{"formula": "an isolated pair of neutral Ni and Se atoms", "case": "lowest electronic state found, classical scattering by the repulsive part of the potential, by centre-of-mass energy", "xc": "scalar-relativistic MP2", "remark": "not checked against measurements; less sure, as one determinant describes the pair poorly", "momentum transfer cross-section σmt at a collision energy of 100 eV [Å²]": 3.54}
{"formula": "an isolated pair of neutral Ar and Cs atoms", "case": "lowest electronic state found, classical scattering by the repulsive part of the potential, by centre-of-mass energy", "xc": "scalar-relativistic Hartree-Fock", "remark": "not checked against measurements", "momentum transfer cross-section σmt at a collision energy of 100 eV [Å²]": 5.44, "momentum transfer cross-section σmt at a collision energy of 300 eV [Å²]": 3.07, "momentum transfer cross-section σmt at a collision energy of 1000 eV [Å²]": 1.47, "momentum transfer cross-section σmt at a collision energy of 3000 eV [Å²]": 0.705}